First-principles data

Q: What does HSE06 give for Al5N2As3 (space group R3m) (at 3 GPa)?
A: The electronic density of states near the Fermi level (within about 0.2 eV) is 0.028 states/eV per atom.

Q: What does HSE06 give for CaZn₂Ge₂ (space group #12) (lattice fixed to that of SrZn₂Ge₂)?
A: The electronic density of states near the Fermi level (within about 0.2 eV) is 0.090 states/eV per atom.

Q: What does LDA give for TaTiSi (space group #69)?
A: The electronic density of states near the Fermi level (within about 0.2 eV) is 0.660 states/eV per atom.

Q: What does TPSS give for MgZrPtAg (space group #216)?
A: The electronic density of states near the Fermi level (within about 0.2 eV) is 0.705 states/eV per atom and the average band velocity magnitude at E_F is 4.134 10⁵ m/s.

Q: What does r²SCAN give for Na5Ga2 (space group R-3m)?
A: The electronic density of states near the Fermi level (within about 0.2 eV) is 0.437 states/eV per atom.

Q: What does TPSS give for TaRuRhGa (space group #216) (lattice fixed to that of ZrRuRhGa)?
A: The electronic density of states near the Fermi level (within about 0.2 eV) is 0.994 states/eV per atom and the average band velocity magnitude at E_F is 2.323 10⁵ m/s.

Q: What does MS1 give for L10 NiFe ([001], [100] shear strain component = +3.6%)?
A: The electronic density of states near the Fermi level (within about 0.2 eV) is 0.600 states/eV per atom, the average band velocity magnitude at E_F is 5.102 10⁵ m/s, the near-E_F spin polarization is -48.81 %, the largest single-site spin moment (m_max) is 2.792 Bohr magnetons, the strain-induced change in total energy is 4.601 meV atom⁻¹ and the shear stress τ is 3.857 GPa.
Measurements on unstrained Fe0.5Ni0.5 (alloy, Fm-3m) find an ordered moment of 2.54 μB (single crystal, for Fe, 300 K, disordered, neutron scattering).

Task: estimate the r²SCAN result for InSn (space group #221).
Answer: electronic density of states near the Fermi level (within about 0.2 eV) 0.523 states/eV per atom, average band velocity magnitude at E_F 13.35 10⁵ m/s, ħω_p (directional average) 10.54 eV and directionally averaged resistivity–mean free path product 6.799 10⁻¹⁶ Ω m²

Task: estimate the HSE06 result for YNi₂Ga₂C (space group #123).
Answer: electronic density of states near the Fermi level (within about 0.2 eV) 0.305 states/eV per atom, isotropic shear modulus μ (Hill approximation) 79.68 GPa, Hill Young's modulus E_H 202.5 GPa, elastic stiffness c11 256.1 GPa, elastic stiffness c12 102.5 GPa and elastic stiffness c13 93.93 GPa

Task: estimate the AM05 result for Ba₂MnZn₂As₂O₂ (space group #139) (biaxial ε_∥ = -1%, (001) plane).
Answer: electronic density of states near the Fermi level (within about 0.2 eV) 0.343 states/eV per atom, near-E_F spin polarization -76.08 % and largest single-site spin moment (m_max) 4.074 Bohr magnetons

Task: estimate the r²SCAN result for TiPdIn (space group #194).
Answer: electronic density of states near the Fermi level (within about 0.2 eV) 0.712 states/eV per atom, ħω_p (directional average) 4.553 eV, free-carrier plasma energy in the ab plane 2.815 eV, intraband plasma energy for polarisation parallel to the c axis 6.807 eV, directionally averaged resistivity–mean free path product 11.14 10⁻¹⁶ Ω m² and ρλ perpendicular to the c-axis 25.84 10⁻¹⁶ Ω m²

Q: What does r²SCAN give for Pd3Ag (space group Pm-3m)?
A: The electronic density of states near the Fermi level (within about 0.2 eV) is 0.992 states/eV per atom, the ħω_p (directional average) is 6.626 eV and the directionally averaged resistivity–mean free path product is 6.786 10⁻¹⁶ Ω m².

Q: What does LAK give for TaNi₂ (space group #71)?
A: The electronic density of states near the Fermi level (within about 0.2 eV) is 0.373 states/eV per atom and the average band velocity magnitude at E_F is 4.556 10⁵ m/s.

Q: What does LDA give for dimolybdenum nitride (space group #162) (lattice fixed to that of Nb₂N)?
A: The electronic density of states near the Fermi level (within about 0.2 eV) is 0.673 states/eV per atom.

Q: What does r²SCAN give for Ca₃Cu₂ (space group #164)?
A: The electronic density of states near the Fermi level (within about 0.2 eV) is 0.894 states/eV per atom, the ħω_p (directional average) is 3.892 eV, the free-carrier plasma energy in the ab plane is 3.667 eV, the intraband plasma energy for polarisation parallel to the c axis is 4.305 eV, the directionally averaged resistivity–mean free path product is 14.53 10⁻¹⁶ Ω m² and the ρλ perpendicular to the c-axis is 15.67 10⁻¹⁶ Ω m².

Task: estimate the PBEsol result for TaNb2C (space group P63/mmc).
Answer: electronic density of states near the Fermi level (within about 0.2 eV) 0.926 states/eV per atom

Task: estimate the r2SCAN-L result for ScRhCuAu (space group Pmmm) (on the lattice of ScRhPtAu).
Answer: electronic density of states near the Fermi level (within about 0.2 eV) 0.203 states/eV per atom and average band velocity magnitude at E_F 5.432 10⁵ m/s

Task: estimate the LDA result for alpha′-Ag₃In (space group #221) ([110], [001] shear strain component = +5.4%).
Answer: electronic density of states near the Fermi level (within about 0.2 eV) 0.308 states/eV per atom, average band velocity magnitude at E_F 11.82 10⁵ m/s and shear stress τ 2.074 GPa

Q: What does OFR2 give for In₂GaNSb₂ (space group #156) (biaxial ε_∥ = +1.5%, (112̄0) plane)?
A: The electronic density of states near the Fermi level (within about 0.2 eV) is 0.210 states/eV per atom.

Q: What does OFR2 give for RuPdGaAl (space group #216)?
A: The electronic density of states near the Fermi level (within about 0.2 eV) is 0.379 states/eV per atom and the average band velocity magnitude at E_F is 4.724 10⁵ m/s.

Q: What does TM give for TiRh₂In (space group #225)?
A: The electronic density of states near the Fermi level (within about 0.2 eV) is 0.904 states/eV per atom and the average band velocity magnitude at E_F is 2.510 10⁵ m/s.

Q: What does mBEEF give for WAu (space group #67)?
A: The electronic density of states near the Fermi level (within about 0.2 eV) is 0.561 states/eV per atom and the average band velocity magnitude at E_F is 5.294 10⁵ m/s.

Task: estimate the PBEsol result for NbRuSi (space group #187) (biaxial ε_∥ = +3%, (101̄0) plane).
Answer: electronic density of states near the Fermi level (within about 0.2 eV) 0.576 states/eV per atom, average band velocity magnitude at E_F 4.894 10⁵ m/s, strain-induced change in total energy 29.71 meV atom⁻¹ and mean in-plane stress σ_∥ (positive = tensile) 10.30 GPa

Task: estimate the HISS result for PtPd₅ (space group #187).
Answer: electronic density of states near the Fermi level (within about 0.2 eV) 1.478 states/eV per atom

Task: estimate the r2SCAN+SOC result for La₃GeTe₂ (space group #164).
Answer: electronic density of states near the Fermi level (within about 0.2 eV) 0.401 states/eV per atom

Q: What does LDA give for Zn3Si (space group P63/mmc)?
A: The electronic density of states near the Fermi level (within about 0.2 eV) is 0.358 states/eV per atom.

Q: What does HSEsol+SOC give for Ti₃InN (space group #65)?
A: The electronic density of states near the Fermi level (within about 0.2 eV) is 0.540 states/eV per atom.

Q: What does r2SCAN+SOC give for CaIr2Al3 (space group P4/mmm)?
A: The electronic density of states near the Fermi level (within about 0.2 eV) is 0.235 states/eV per atom.

Task: estimate the WC result for Ti₅Ir (space group #123).
Answer: electronic density of states near the Fermi level (within about 0.2 eV) 1.271 states/eV per atom

Task: estimate the LDA result for TiRh4Al3 (space group P4/mmm).
Answer: electronic density of states near the Fermi level (within about 0.2 eV) 0.516 states/eV per atom

Task: estimate the HSE06 result for ordered Ba₂Zn₀.₅Cd₀.₅ (space group #65) (-4.5% biaxial (001) strain at constant perpendicular cell length).
Answer: electronic density of states near the Fermi level (within about 0.2 eV) 0.836 states/eV per atom, strain-induced change in total energy 22.71 meV atom⁻¹ and mean in-plane stress σ_∥ (positive = tensile) -1.907 GPa

Q: What does optB88-vdW give for BaRh₂As (space group #166) (lattice fixed to that of BaRh₂Sb)?
A: The electronic density of states near the Fermi level (within about 0.2 eV) is 0.436 states/eV per atom and the average band velocity magnitude at E_F is 3.835 10⁵ m/s.